Calculated properties

formula  symmetry  system  functional  remark  result  experiment
Hf3ZrN4  R-3m  +3% biaxial strain in the (10-10) plane  rSCAN  -  N(E) within ~0.2 eV of E_F 0.293 states/eV per atom  -
ZnSnCl₆  -  nanosheet  DFT (PBEsol)  -  average nearest-neighbor distance ⟨d_NN⟩ 2.451 Å; geometric thickness (center to center of the outermost atoms) 2.811 Å; lattice constant a 6.231 Å; mean distance between the tin site and the 6 closest atoms 2.453 Å  -
InB₄Ge  Pmmm  -  DFT (PBE)  -  N(E) within ~0.2 eV of E_F 0.295 states/eV per atom  -
bcc Fe  -  -  DFT-LDA  -  Debye temperature Θ_D from the average sound velocity 551.8 K  Debye temperature = 467 K (α, bulk)
Y₂SeTe₂  P6̄m2  -  DFT (PBE)  -  m_e* 0.95 m_e  -
ordered Ir₂Si₀.₅Ge₀.₅  P6̄m2  -  DFT (r2SCAN)  -  N(E) within ~0.2 eV of E_F 0.464 states/eV per atom  -
Ni₃Sb₂PBr  C2  under uniaxial strain of +1.5% in the [100] direction  DFT (PBEsol)  -  N(E) within ~0.4 eV of E_F 0.520 states/eV per atom  -
Sr2CdAlBi4  I-4m2  -  LAK  doubtful: it includes the strain energy of another functional's geometry  ΔE_f -0.34 eV atom⁻¹  -
ordered W₀.₅Mo₀.₅Al₅  P312  -1% biaxial strain parallel to (0001)  DFT (PBE)  -  N(E) within ~0.4 eV of E_F 0.188 states/eV per atom  -
Cs4TlNbBr12  R-3m  -  DFT-LDA  doubtful  reciprocal of the direction-averaged inverse hole effective mass 1.596 m_e  -
Pb2ZrSnO6  P4/mmm  -  MS2  -  computed lowest direct band-gap energy E_dir 2.495 eV  -
wurtzite GaN  -  +2.4% biaxial strain parallel to (112̄0)  GFN1-xTB (tight binding)  -  energy relative to the unstrained structure 8.960 meV per atom; average in-plane stress (tensile positive) 4.466 GPa  -